DFT results

Calculations on a Ga atom (neighbours O at 1.81, 1.88, 1.89 and 1.93 Å; nearest metal Ga at 3.01 Å; 4.31 Å from the defect) at an O vacancy (charge +1; the missing O was bonded to 3 Ga; nearest metals Ga at 1.7 Å, Ga at 1.9 Å, Ga at 2.5 Å, Ga at 3.0 Å and Ga at 3.5 Å) in a-Ga<sub>2</sub>O<sub>3</sub> with HSE06 on r²SCAN geometries (remark: not checked against measurements; a learned potential made the glass; this method's Ga and In couplings were 30 to 70% too small in two measured radicals; the isotropic part lacks core polarization; this form is never the stable one in HSE06) yield a Fermi contact term of the ⁶⁹Ga nucleus of 60.6 MHz, a smallest-magnitude principal component of the ⁶⁹Ga HFC tensor of 56.9 MHz, a ⁶⁹Ga HFC tensor principal value of intermediate magnitude of 57.4 MHz and a ⁶⁹Ga hyperfine tensor eigenvalue of greatest magnitude of 67.3 MHz.